DFT results

crystal & symmetry & system & theory & result & experiment \\
\hline
27R-SiC & R3m & - & AMSET (on r2SCAN's bands) & mobility of electrons in the cell 1547.9 cm²/(V s); mobility of holes in the cell 336.3 cm²/(V s) & - \\
Zr2S3 & C2/m & (10-1) face & r²SCAN & surface energy 0.55 J/m2 & - \\
CaPbAl4O8 & Imm2 & (100) face & r²SCAN & surface energy 1.36 J/m2 & - \\
NbFeB2 & Pnma & - & r²SCAN & density 7.22 g/cm³; energy above competing phases 11 meV/atom; cohesive energy 6.45 eV/atom; states at Fermi level 0.21 per eV per atom & - \\
Li5Hf3Se8 & R-3m & - & r2SCAN+rVV10 & density 6.30 g/cm³; energy above competing phases 22 meV/atom; cohesive energy 4.61 eV/atom; states at Fermi level 0.28 per eV per atom & - \\
Mn13Ge2 & P-1 & - & r²SCAN & density 6.43 g/cm³; energy above competing phases 51 meV/atom; cohesive energy 3.35 eV/atom; states at Fermi level 0.52 per eV per atom & - \\
InAl2P3 & Cc & - & r²SCAN & magnetic moment 0.00 μB/atom & - \\
Na3Ag3Sb2 & R-3m & - & r2SCAN+rVV10 & volume 25.3 Å³/atom & - \\
alpha-Zn2SiO4 & - & non-spin-polarized & r²SCAN & density 4.26 g/cm³; cohesive energy 4.97 eV/atom & Zn2SiO4 (rhombohedral, R-3): density 4.2 g/cm³ \\
Fe4Pt & I4/mmm & (103) face & r²SCAN & surface energy 2.17 J/m2 & - \\
RbNaPbO3 & Cmcm & (101) face & r²SCAN & surface energy 0.58 J/m2 & - \\
Zr3V3C & Fd-3m & - & r²SCAN & shear modulus 53 GPa; Young's modulus 137 GPa & - \\
Rb2PO3F & Pnma & - & r²SCAN & theoretical band gap 5.19 eV & - \\
Lu6WO12 & R-3 & (21-31) face & r²SCAN & surface energy 1.13 J/m2 & - \\
Ca2AgZn3 & Cm & - & r²SCAN & magnetic moment 0.00 μB/atom & - \\
NiWO4 & P2/c & - & HSE & magnetic moment 0.00 μB/atom & - \\
rock-salt ScSe & Fm-3m & - & r²SCAN & density 5.06 g/cm³; energy above competing phases 33 meV/atom; states at Fermi level 0.59 per eV per atom & - \\
NaHf2VF11 & C2/m & - & r2SCAN+U & formation energy -3.76 eV/atom & - \\
Cs2TlAgF6 & Fm-3m & - & r2SCAN+rVV10 & volume 18.8 Å³/atom & - \\
Mo2FeB2 & P4/mbm & (301) face & r²SCAN & work function 4.56 eV & - \\
Ni9Si2Sb & P4/mmm & - & r²SCAN & magnetic moment 0.00 μB/atom & - \\
LaThH4 & I41/amd & - & r²SCAN & formation energy -0.67 eV/atom & - \\
MoRu4Ga3 & Im-3m & double counting: fixed, bands: r2scan, kelvin: 600 & r2SCAN+DMFT at 600 K with a fixed double counting & magnetic ions' share of the states at the poorer edge of the gap by DMFT, taken as 0 if there is no gap or a wide band sets it 0.00 % & - \\
MgFePt6 & P4/mmm & - & r²SCAN & largest atomic moment 3.56 μB; magnetisation 0.46 T; size of the spin polarisation at Fermi level 17 %; lead of parallel spins over the best other order 29 meV per magnetic atom & - \\
Ga2AlN3 & Imm2 & (010) face & r²SCAN & ionization potential 6.04 eV & - \\
YZnAsO & P4/nmm & - & r2SCAN+rVV10 & magnetic moment 0.00 μB/atom & - \\
ZnSO4 & F-43m & - & HSE & theoretical band gap 6.50 eV & - \\
calcite-type AlBO3 & - & - & G0W0@r2SCAN & theoretical excess of the least direct gap over the band gap by G0W0 with spin-orbit coupling 0.13 eV & - \\
TiVGeC & P-3m1 & (10-12) surface & r²SCAN & work function 3.46 eV & - \\
calcite-type VBO3 & R-3c & - & r2SCAN+DMFT on the frontier bands at 600 K, paramagnetic & gap of the paramagnet by DMFT on the frontier bands 2.89 eV; lasting local moment by DMFT on the frontier bands 2 μB & - \\
ordered Hf0.5Ti0.5O2 & Cmmm & - & r²SCAN & volume 11.5 Å³/atom & - \\
LiScO2 & I41/amd & - & r²SCAN & formation energy -3.26 eV/atom & - \\